Calculated properties

Compound; Space group; System; Functional; Remark; Result
dissociation step *CCHCO → *CHC + *CO on the (211) facet of Ir; -; -; harmonic transition-state theory on optB88-vdW//rev-vdW-DF2; the same calculation in rev-vdW-DF2 missed its lab check on barriers; "log10 of the forward rate constant in s⁻¹ (200 °C) 9.5; log10 of the forward rate constant in s⁻¹ (300 °C) 10.2; log10 of the forward rate constant in s⁻¹ (400 °C) 10.7; log10 of the backward rate constant in s⁻¹ (300 °C, per site at unit coverages) -2.3"
gaseous AsH2I; -; name: iodoarsine; r2SCAN-D4//ωB97X-D3(BJ); this method's mean absolute error is over its lab check's limit; vertical ionization energy 9.14 eV
cubic Lu4NiGa12; Im-3m; r2SCAN structure; DFT-r2SCAN; -; product ρλ of resistivity and mean free path (constant mean free path) 31.6 ×10⁻¹⁶ Ω m²
a-SiO2 (4.1 OH/nm²); -; "reaction Mo(cht)(CO)3 → Mo(cht)(CO)2* + CO (Mo(cht)(CO)3 = tricarbonyl(cycloheptatriene)molybdenum) at a full inhibitor layer of butylphosphonic acid (bound by BuPO3H2 + OH* → PC4H10O3* + H2O; 3.4 per nm²), 1.45 nm² cell, gas at 10 Pa"; transition-state theory on ωB97M-V//r2SCAN+rVV10; "not checked against measurements; from a constrained structure, not a true saddle; one patch of a glass that a learned potential made; the final products' energy is unknown; the slab has a lower form; with estimated vibrations"; "log10 of the net rate per site in s⁻¹, ignoring competing reactions (150 °C) -31.4; log10 of the net rate per site in s⁻¹, ignoring competing reactions (250 °C) -25.7; log10 of the net rate per site in s⁻¹, ignoring competing reactions (350 °C) -21.7"
amorphous InGaZnO4; -; O atom (bonded to 2 In, 1 Ga and 1 Zn at 1.90 to 2.24 Å), defect-free, quenched sample 5; LAK on r2SCAN geometries; "such values missed their lab check; a learned potential made the glass; the sign means little, as η is near 1"; quadrupole coupling C_Q of ¹⁷O -1.69 MHz
Lu in place of Ga at the 180° domain wall on (10-10) in wurtzite GaN; -; the zigzag inversion boundary IDB*, charge 0, one defect per 99 Å² of wall, wall moving held flat; PBEsol on r2SCAN+rVV10 geometries; not checked against measurements; "barrier for the wall to step through the defect (easier direction) 3.197 eV; barrier for the wall to step through the defect (harder direction) 3.333 eV; highest overall climb for the wall to pass the defect (easier direction) 3.396 eV; highest overall climb for the wall to pass the defect (harder direction) 3.413 eV; barrier for the same area of wall without the defect 3.305 eV"
amorphous indium gallium zinc oxide with an atomic ratio of In:Ga:Zn = 10:1:1; -; "10 O atoms (those within 4 Å of the defect) at an O vacancy (charge +2; the missing O was bonded to 2 In, 1 Ga and 1 Zn; nearest metals Zn at 1.9 Å, In at 2.3 Å, In at 2.5 Å, Ga at 2.5 Å and Ga at 3.6 Å)"; DFT-r2SCAN; "not checked against measurements; a learned potential made the glass; without the cell's charged background, about 0.2 eV higher per unit of positive charge"; mean initial-state O 1s binding-energy shift (relative to the same atoms without the defect) 0.28 eV
6-atom Sb cluster on the bare (001) surface of tetragonal, β-Mo2N-type W2N; -; lowest form found, unreacted with the surface; r2SCAN+rVV10; "this method missed its lab check; the program warned about an electronic state; the slab's magnetism may be an artefact; the surface is metastable, as it has a lower form"; "binding energy per atom against isolated adatoms (positive if bound) -0.60 eV; energy to detach one atom as an isolated adatom -0.50 eV; binding energy per atom against free atoms (positive if bound) 4.51 eV; energy to split into adsorbed clusters of 4 and 2 atoms 1.38 eV; energy to split into adsorbed clusters of 3 and 3 atoms 1.31 eV"
amorphous In-Ga-Zn oxide (In:Ga:Zn = 2:3:1); -; "In atom (with a share of the trapped electrons; neighbours O at 2.13, 2.21, 2.22 and 2.42 Å; nearest metal Ga at 2.69 Å; 2.03 Å from the defect) at an O vacancy (charge 0; the missing O was bonded to 1 In, 1 Ga and 1 Zn; nearest metals Ga at 1.4 Å, Zn at 2.0 Å, In at 2.0 Å, In at 3.3 Å and Zn at 3.4 Å)"; LAK on r2SCAN geometries; "such values missed their lab check, which had only other elements; a learned potential made the glass; the sign means little, as η is near 1"; "quadrupole coupling C_Q of ¹¹⁵In -292 MHz; field-gradient asymmetry η 0.89"
Mo(110), with half a layer of O in threefold hollows (2×1); -; "surface O atom (bonded to 3 Mo, and to Hf of the adsorbate; 0.1 Å above the adsorbate-free surface's top heavy atom; one of 2 alike) beside intact adsorbed Hf(NMe2)4, coverage 0.89 per nm²"; r2SCAN+rVV10; "partly dissociated, with a bond stretched by over 18%; at best metastable, as a reacted form is lower"; "shortest bond length O-Mo 2.05 Å; longest bond length O-Mo 2.22 Å; bond length O-Hf (to the adsorbate) 2.18 Å"
amorphous indium gallium oxide with an atomic In:Ga ratio of 3:1; -; "In atom (bonded to 5 O; 3.02 Å from the defect) at an O vacancy holding two H (charge 0; as two H on metals; the missing O was bonded to 1 In and 2 Ga; nearest metals Ga at 1.9 Å, Ga at 2.0 Å, In at 2.3 Å, In at 3.2 Å and Ga at 3.2 Å)"; LAK on r2SCAN geometries; "such values missed their lab check, which had only other elements; a learned potential made the glass; the sign means little, as η is near 1"; quadrupole coupling C_Q of ¹¹⁵In 186 MHz
the gas-phase dissociative ionization e⁻ + NI3 → NI2⁺ + I + 2 e⁻; -; -; ωB97M-V//ωB97X-D3(BJ); "not checked against measurements; a ground state's spin is unsure"; thermochemical threshold energy at 0 K 9.88 eV